First-principles data

Task: estimate the DFT (PBEsol) result for monoclinic ordered Hf0.5Zr0.5SiO4 in #6.
Answer: theoretical density 3.706 g/cm3, mean NN distance 1.751 angstrom, unit-cell edge length a 4.143 angstrom, lattice parameter b 5.946 angstrom, lattice constant c 8.255 angstrom and conventional unit cell angle β 90.06 degrees